Computed values

crystal  space group  system  theory  remark  result  expt.
InGa3Al2N6  P3m1, no. 156  -  HSE06+D3(BJ)  -  calculated largest gap near EF 2.238 eV; calculated highest occupied to lowest unoccupied eigenvalue gap 2.238 eV  -
Bi2SSe2  R-3m, no. 166  free-standing 2D crystal, 1 layer  r2SCAN+rVV10  -  E_vac − E_CBM 5.0 eV  -
(001) rock-salt silver monochloride surface  -  14.0 Å film  PBEsol  -  calculated bandgap energy 0.9 eV  bulk AgCl (face-centred cubic, Fm-3m): band gap 3.3 eV
ordered Al0.5Ga0.5P  P3m1, no. 156  -  PBEsol  doubtful: it includes the strain energy of another functional's geometry  formation energy per atom -0.5 eV per atom  -
PtS  P42/mmc  As substituting for S, under -0.75% of biaxial strain in the (001) plane, 1 in 16  PBEsol  -  substitutional energy 1.3 eV  -
AlInGa4P4As2  Cm, no. 8  Si on the P site (next to 1 Al and 3 Ga), 1 in 12  PBEsol  -  lattice parameter along the a axis 6.856 Å; lattice parameter b 11.87 Å; lattice constant c 6.868 Å; average nearest-neighbor distance at the 4-coordinate dopant site 2.392 Å; change in cell volume per atom 0.491 %  -
In2Ga2N3As  Pm, no. 6  neutral N-site vacancy (site 3 of 3), 32-atom cell, from the pure elements  PBE  -  defect formation energy 1.6 eV  -
In3GaAl2N6  P3m1  neutral N vacancy (site 2 of 6), 36-atom cell, from the pure elements  rev-vdW-DF2  doubtful: it includes the strain energy of another functional's geometry  defect formation energy 3.6 eV  -
3R-NbS2  R3m  Sb substituting for Nb, 8.33% Sb  r2SCAN+D3(BJ)  -  density of electronic states g(E) within roughly 0.4 eV on either side of the Fermi level 0.476 states/eV per atom  -
orthorhombic magnesium silicon nitride  Pna21, no. 33  Al on the Si site, 25% Al  HSE03  -  calculated largest gap near EF 4.490 eV; calculated highest occupied to lowest unoccupied eigenvalue gap 0.000 eV; cell spin magnetic moment 1 Bohr magnetons; largest local spin magnetic moment μ_spin 0.157 Bohr magnetons  undoped MgSiN2 (Pna21): band gap 5.6 eV (X-ray emission and absorption)
Mo2Se3Te  P3m1  neutral Se vacancy (site 3 of 3), 24-atom cell  PBE+D3(BJ)  -  mean radial shift ⟨Δr⟩ of the defect's first neighbours (negative if inward) -0.036 Å; largest host-atom relaxation distance 0.046 Å  -
ordered SnS1.75Se0.25  Pm, no. 6  neutral Sn-site vacancy (site 3 of 4), 24-atom cell, from the pure elements  r2SCAN+D3(BJ)  -  defect formation energy 4.6 eV  -